We ran HSE on tetragonal Ag2InS4Sc (space group I-4) (1 + 1 superlattice) and found that its heat of formation is -0.91 eV/atom.
We ran GGA-PBEsol on orthorhombic InNb4Ti (space group Amm2) and found that its heat of formation is 0.03 eV/atom.
We ran r²SCAN-L on Ni5CuSb2 (space group R-3m) (remark: doubtful: it includes the strain energy of another functional's geometry) and found that its heat of formation is -0.05 eV/atom.
We ran PET-OMat-S (machine-learned potential) on Ta2Co (space group I4/mcm) and found that its heat of formation is -0.24 eV/atom.
We ran PET-OMat-S (machine-learned potential) on tetragonal Ba2KP2Rb (space group P-4m2) (1 + 1 superlattice) and found that its heat of formation is -0.64 eV/atom.
We ran RPA@r²SCAN on ThSi2-type YSi2 (space group I41/amd) and found that its heat of formation is -0.50 eV/atom.
We ran r²SCAN on hexagonal AgAlO2 (space group P63/mmc) and found that its heat of formation is -2.23 eV/atom.
When B2 MnRh is calculated with MACE-MPA-0 (machine-learned potential), the heat of formation is -0.23 eV/atom.
We ran HSE on tetragonal MnNi6Pt (space group P4/mmm) (2 + 2 superlattice) (remark: doubtful: it includes the strain energy of another functional's geometry) and found that its heat of formation is -0.21 eV/atom.
We ran BEEF-vdW on tetragonal CoFe2Pt (space group I4/mmm) and found that its heat of formation is -0.10 eV/atom.
We ran MACE-MPA-0 (machine-learned potential) on monoclinic Cu4Pd3Pt3 (space group P2/m) (1 + 1 superlattice) and found that its heat of formation is -0.05 eV/atom.
We ran GGA-PBEsol on orthorhombic Ge3SiTa2 (space group Amm2) and found that its heat of formation is -0.32 eV/atom.
When tetragonal GeSiTa2Ti2 (space group P4mm) is calculated with GGA-PBEsol, the heat of formation is -0.56 eV/atom.
When orthorhombic Ga2K2O2STe (space group Pmm2) (3 + 3 superlattice) is calculated with GGA-PBEsol, the heat of formation is -1.12 eV/atom.
When NaCuMnSe2 (space group P3m1) is calculated with SevenNet-0 (machine-learned potential), the heat of formation is -0.58 eV/atom.
We ran r²SCAN+rVV10 on monoclinic LiNaS4Ti2 (space group P2/m) (1 + 1 superlattice) and found that its heat of formation is -1.66 eV/atom.
We ran PET-OMat-S (machine-learned potential) on tetragonal Co3Ga4Mn (space group P4/mmm) and found that its heat of formation is -0.23 eV/atom.
We ran RPA@r²SCAN on tetragonal CdNiPtTi (space group I-4m2) (remark: doubtful: it includes the strain energy of another functional's geometry) and found that its heat of formation is -0.46 eV/atom.
We ran GGA-PBEsol on tetragonal Al4GdIn2Y (space group P4/mmm) (2 + 2 superlattice) and found that its heat of formation is -0.43 eV/atom.
We ran HSE on orthorhombic CoMoTiW (space group Imm2) and found that its heat of formation is -0.03 eV/atom.
When orthorhombic Cd4HgMgSe4Te2 (space group Pmm2) (1 + 1 superlattice) is calculated with PET-MAD-S 1.6 (machine-learned potential), the heat of formation is -0.72 eV/atom.
When monoclinic PtSSe3Sn (space group Cm) is calculated with r²SCAN+D3(BJ), the heat of formation is -0.49 eV/atom.
We ran optB86b-vdW on trigonal Au3InPd (space group P3m1) (remark: doubtful: it includes the strain energy of another functional's geometry) and found that its heat of formation is -0.06 eV/atom.
When IrPtSi2 (space group Pmc21) (1 + 1 superlattice) is calculated with r²SCAN, the heat of formation is -0.78 eV/atom.
We ran r²SCAN+SOC on orthorhombic AgAu4In (space group Cmmm) (remark: doubtful: it includes the strain energy of another functional's geometry) and found that its heat of formation is -0.10 eV/atom.
We ran r²SCAN on orthorhombic AlGaSe3 (space group Pmm2) (2 + 2 superlattice) and found that its heat of formation is -0.85 eV/atom.
When orthorhombic Ni2Rh4TaW (space group Amm2) (1 + 1 superlattice) is calculated with GGA-PBEsol, the heat of formation is -0.38 eV/atom.
When orthorhombic Hf2SeTe (space group Pmc21) is calculated with r²SCAN, the heat of formation is -0.94 eV/atom.
We ran vdW-DF3-opt2 on orthorhombic AuCuHgLa (space group Amm2) (1 + 1 superlattice) (remark: doubtful: it includes the strain energy of another functional's geometry) and found that its heat of formation is -0.41 eV/atom.
We ran HSE on orthorhombic FeMn2Pb3 (space group Cmmm) (remark: doubtful: it includes the strain energy of another functional's geometry) and found that its heat of formation is 0.31 eV/atom.
We ran vdW-DF-C09 on hexagonal BaKSb (space group P63/mmc) and found that its heat of formation is -0.97 eV/atom.
We ran r²SCAN on trigonal AlBa2GaH2Sn2 (space group P3m1) (2 + 2 superlattice) and found that its heat of formation is -0.62 eV/atom.